Calculated properties

4H-CSi, point defect Ta_Si, 4H polytype, charge 0, spin 1/2, on the quasi-cubic site of Si, about C1 symmetry, nucleus: C with 3 Si at 1.85 to 1.86 Å and 1 Ta at 2.08 Å, 2.08 Å from the atom with the most spin by DFT-HSE06 (remark: not fully relaxed) -> carbon-13 contact hyperfine coupling -9.71 MHz, anisotropic ¹³C HFC A_aniso (A∥ = A_iso + 2A_aniso) 2.33 MHz, Voronoi atomic spin population ρ 0.039 electrons, integrated s spin density inside the atomic PAW sphere -0.001 electrons, p-orbital spin population in the atom's PAW sphere -0.001 electrons
diamond (C), point defect Se_C, charge -1, spin 1/2, about Cs symmetry, nucleus: C with 4 C at 1.52 to 1.56 Å, 2.56 Å from the atom with the most spin by PBEsol on HSE06 geometries (remark: this charge is never the stable one; probably depends on the cell's size) -> carbon-13 contact hyperfine coupling 34.4 MHz, anisotropic ¹³C HFC A_aniso (A∥ = A_iso + 2A_aniso) 0.44 MHz, Voronoi atomic spin population ρ 0.013 electrons